tetragonal Fe₂ScBP (No. 107); r2SCAN; imaginary part of the interband dielectric function at 3 eV: 12; imaginary part of the interband dielectric function at 5 eV: 7.4
rhombohedral Sc₂Pd₄InSn intermetallic (No. 166); r2SCAN; plasma energy ħω_p: 4.76 eV; rms Fermi velocity ⟨v_F²⟩^(1/2): 5.70 ×10⁵ m/s; λ × ρ0: 13.0 ×10⁻¹⁶ Ω m²; ωp,min: 4.41 eV; maximum plasma energy ħω_p: 4.92 eV; ρλ product along the best axis: 12.1 ×10⁻¹⁶ Ω m²
ScMgPtAg (F-43m); r2SCAN; density of states at the Fermi level: 0.54 per eV per atom
monoclinic P₂Te₂S₉ (No. 9); r2SCAN+rVV10; me* (2° from c*): 1.6 m_e; electron effective mass along a direction 2° from [100]: 2.3 m_e; me*[010]: 12 m_e
orthorhombic WCoIr₂ intermetallic (No. 63); r2SCAN; magnitude of ms(Co) with SOC: 1.55 μ_B
monoclinic ScTi₂TaN₄ (scandium titanium tantalum nitride) (No. 10); r2SCAN; (ρλ)_max (worst transport axis): 8.76 ×10⁻¹⁶ Ω m²
tetragonal LiZr₃In₄ intermetallic (No. 123); r2SCAN; mean atomic volume: 21 A^3/atom
tetragonal Li₄NpO₅ (lithium neptunium oxide) (No. 87); r2SCAN; magnetization M: 0.0 μ_B/atom
M-type lutetium tantalate (No. 15); r2SCAN; C11: 306 GPa; C12: 95.5 GPa; C13: 166 GPa; C22: 260 GPa; C23: 98.8 GPa; C33: 307 GPa
orthorhombic Ag₂BaSbTe₄ (No. 23); r2SCAN+rVV10; mean atomic volume: 34 A^3/atom
orthorhombic Y₃Pt₂Sn₃ intermetallic (No. 63); r2SCAN; Re εr at 633 nm wavelength: 3.0; optical dielectric constant (imaginary part, 633 nm): 16
hexagonal SmPdAs (samarium palladium arsenide) (No. 186); r2SCAN; imaginary part of the interband dielectric function at 0.5 eV: 12; imaginary part of the interband dielectric function at 0.75 eV: 3.0; imaginary part of the interband dielectric function at 1 eV: 2.0; imaginary part of the interband dielectric function at 1.25 eV: 3.6; imaginary part of the interband dielectric function at 1.5 eV: 29; imaginary part of the interband dielectric function at 2 eV: 21
MgZn2-type Re₂Zr; r2SCAN; unscreened Drude plasma energy: 4.14 eV; smallest eigenvalue of the unscreened plasma frequency tensor: 4.02 eV; LSPR quality factor −ε′/ε″ (λ = 633 nm): 0.14; αs (opaque sample): 38 %; visible transmittance T_vis at a film thickness of 10 nm: 15 %; avg. Im ε_inter for λ from 800 to 2500 nm: 44
orthorhombic RhCu₂Zn₄ intermetallic (No. 65); r2SCAN; zz component of the Rh electric-field-gradient tensor in its principal axis system: -5.31 ×10²¹ V/m²; (Vxx − Vyy)/Vzz at the Rh site: 0.32; zz component of the Cu electric-field-gradient tensor in its principal axis system: 3.13 ×10²¹ V/m²; (Vxx − Vyy)/Vzz at the Cu site: 0.25; Cu quadrupolar coupling constant CQ (absolute value): 16.7 MHz; highest pure quadrupole resonance frequency of copper: 8.42 MHz
monoclinic Ru₂Si (ruthenium silicide) (No. 8); r2SCAN; mean atomic volume: 13 A^3/atom
tetragonal VMo₂B₂ (vanadium molybdenum boride) (No. 127); r2SCAN; mean atomic volume: 11 A^3/atom
LaNiOs (Imma); r2SCAN; lanthanum 5d occupation number per atom: 2.4; DOS-weighted average of E − EF over occupied La 5d states: -2.75 eV; lanthanum 4f occupation number per atom: 0.3; DOS-weighted average of E − EF over occupied La 4f states: -1.81 eV; nickel 3d occupation number per atom: 8.8; DOS-weighted average of E − EF over occupied Ni 3d states: -1.76 eV
ThNbC2 (Pnma); r2SCAN; Nb quadrupolar coupling constant CQ (absolute value): 52.4 MHz; highest pure quadrupole resonance frequency of niobium: 8.22 MHz
RbIn(SeO4)2 (R-3); r2SCAN; rubidium 4p occupation number per atom: 6.0; centre of gravity of the occupied Rb 4p states with respect to the top of the valence band: -7.64 eV; indium 5s occupation number per atom: 0.5; centre of gravity of the occupied In 5s states with respect to the top of the valence band: -5.81 eV; indium 5p occupation number per atom: 0.7; centre of gravity of the occupied In 5p states with respect to the top of the valence band: -4.42 eV
cubic RuRhGaSi (ruthenium rhodium gallium silicide) (No. 216); r2SCAN; plasma energy ħω_p: 4.07 eV; rms Fermi velocity ⟨v_F²⟩^(1/2): 5.38 ×10⁵ m/s; λ × ρ0: 21.2 ×10⁻¹⁶ Ω m²
monoclinic UKOS₂ (No. 11); r2SCAN+rVV10; magnitude of ms(U) with SOC: 0.74 μ_B
trigonal NaPbYBr₆ (sodium lead yttrium bromide) (No. 163); r2SCAN+rVV10 shifted to the HSE06 gap; direct absorption edge (α = 1 μm⁻¹): 4.44 eV; calculated absorption onset energy minus bandgap: 0.27 eV; direct absorption edge (α = 10 μm⁻¹): 4.58 eV; coefficient of direct absorption for 589 nm light: 0.00 per μm; theoretical maximum power conversion efficiency of a 0.5 μm thick solar cell from direct absorption: 0.0 %
tetragonal Ru₂NbSn intermetallic (No. 139), tin-119 Mössbauer spectra; r2SCAN; Sn isomer shift relative to CaSnO₃ or SnO₂: 1.21 mm/s; nuclear quadrupole splitting of Sn: 0.08 mm/s; zz component of the Sn electric-field-gradient tensor in its principal axis system: -0.91 ×10²¹ V/m²; (Vxx − Vyy)/Vzz at the Sn site: 0.00
tetragonal Ba₅Sb₂O₂ (No. 123); r2SCAN+rVV10 shifted to the HSE06 gap; calculated absorption onset energy minus bandgap: 0.24 eV; direct absorption edge (α = 10 μm⁻¹): 1.98 eV; coefficient of direct absorption for 589 nm light: 11 per μm; theoretical maximum power conversion efficiency of a 0.5 μm thick solar cell from direct absorption: 24.4 %
monoclinic Rb₂CaHgBr₆ (rubidium calcium mercury bromide) (No. 14); r2SCAN+rVV10; mean atomic volume: 33 A^3/atom
monoclinic CuRhF₅ (copper rhodium fluoride) (No. 15); r2SCAN+rVV10; energy above the convex hull: 135 meV atom⁻¹; cohesive energy: 3.76 eV/atom; density: 4.99 g cm⁻³
tetragonal Ti₂W intermetallic (No. 139); r2SCAN; dNN(Ti–W): 2.71 Å
tetragonal Na₂HfReO₆ (sodium hafnium rhenium oxide) (No. 87); r2SCAN; plasma energy ħω_p: 3.37 eV; rms Fermi velocity ⟨v_F²⟩^(1/2): 4.64 ×10⁵ m/s; λ × ρ0: 20.2 ×10⁻¹⁶ Ω m²; ωp,min: 3.30 eV; maximum plasma energy ħω_p: 3.51 eV; ρλ product along the best axis: 18.8 ×10⁻¹⁶ Ω m²
orthorhombic Y₃CoAg₂ intermetallic (No. 65); r2SCAN; mean atomic volume: 22 A^3/atom
tetragonal copper cadmium germanium sulfide (No. 121); r2SCAN; zz component of the Ge electric-field-gradient tensor in its principal axis system: -0.72 ×10²¹ V/m²; (Vxx − Vyy)/Vzz at the Ge site: 0.00; Ge quadrupolar coupling constant CQ (absolute value): 3.42 MHz; highest pure quadrupole resonance frequency of germanium: 0.570 MHz; zz component of the S electric-field-gradient tensor in its principal axis system: 12.0 ×10²¹ V/m²; (Vxx − Vyy)/Vzz at the S site: 0.19
rhombohedral Zr₃In₂OF₁₂ (No. 166); HSE06; calculated smallest direct band-gap energy Eg,dir: 4.31 eV; bandgap calculated with spin–orbit coupling (SOC): 4.27 eV
SrSb2 (Pnma); r2SCAN+rVV10; σ_abs/V for a small spherical nanoparticle in water at λ = 400–700 nm: 9.2 μm²/μm³; σ_abs/V for a small spherical nanoparticle in water at λ = 700–1350 nm: 2.9 μm²/μm³